Computed values

wurtzite AlN (P6_3mc, No. 186), sodium incorporated on the aluminum sublattice, charge -1, spin 1/2, about Cs symmetry, nucleus: Al with 4 N at 1.88 to 1.90 Å, 4.57 Å from the atom with the most spin, mean of 2 alike by HSE06 (remark: the isotropic part lacks core polarization) → smallest-magnitude principal value of the ²⁷Al hyperfine tensor -0.79 MHz, ²⁷Al principal hyperfine constant Aii (middle in magnitude) -0.80 MHz, principal ²⁷Al hyperfine coupling of largest magnitude 3.28 MHz
alpha-Al2O3, carbon-zinc pair (C_O–Zn_Al), charge -1, spin 1, about C1 symmetry, nucleus: Al with 5 O at 1.87 to 2.01 Å and 1 C at 1.91 Å, 1.91 Å from the atom with the most spin by HSE06 (remark: the isotropic part lacks core polarization) → smallest-magnitude principal value of the ²⁷Al hyperfine tensor -22.7 MHz, ²⁷Al principal hyperfine constant Aii (middle in magnitude) -26.1 MHz, principal ²⁷Al hyperfine coupling of largest magnitude -27.0 MHz
rutile GeO2 (P4_2/mnm, No. 136), aluminum-nitrogen pair (Al_Ge–N_O), charge +1, spin 1/2, about C1 symmetry, nucleus: Al with 5 O at 1.76 to 1.97 Å and 1 N at 1.89 Å, part of the defect, 1.89 Å from the atom with the most spin by HSE06 (remark: this charge is never the stable one; the isotropic part lacks core polarization) → smallest-magnitude principal value of the ²⁷Al hyperfine tensor -10.3 MHz, ²⁷Al principal hyperfine constant Aii (middle in magnitude) -15.9 MHz, principal ²⁷Al hyperfine coupling of largest magnitude -16.2 MHz
monoclinic ZrO2 (P21/c), Al on Zr's site next to a vacancy of O, charge +2, spin 1/2, on the O site with 3 Zr at a mean 2.09 Å, about C1 symmetry, nucleus: Al with 5 O at 1.85 to 1.91 Å, part of the defect, 1.86 Å from the atom with the most spin by HSE06 (remark: the isotropic part lacks core polarization) → smallest-magnitude principal value of the ²⁷Al hyperfine tensor -26.4 MHz, ²⁷Al principal hyperfine constant Aii (middle in magnitude) -29.9 MHz, principal ²⁷Al hyperfine coupling of largest magnitude -30.6 MHz
h-BN (P63/mmc), Al on B's site next to a vacancy of N, at the measured lattice, charge 0, spin 1/2, about C2 symmetry, nucleus: Al with 2 N at 1.79 Å, part of the defect, 2.19 Å from the atom with the most spin by HSE06 (remark: the isotropic part lacks core polarization) → smallest-magnitude principal value of the ²⁷Al hyperfine tensor -70.4 MHz, ²⁷Al principal hyperfine constant Aii (middle in magnitude) -124 MHz, principal ²⁷Al hyperfine coupling of largest magnitude -128 MHz